Simulation summary

## CuFeNa2O4 (P2/m, monoclinic)
r²SCAN+U results
compression modulus: 126 GPa

## Au4Ba3Sn4 (Immm, orthorhombic)
r²SCAN results
compression modulus: 54 GPa

## BaGe2YZn2 (P-3m1, trigonal)
r²SCAN results
compression modulus: 63 GPa

## Fe8SnZr3 (R3m, rhombohedral)
r²SCAN results
compression modulus: 145 GPa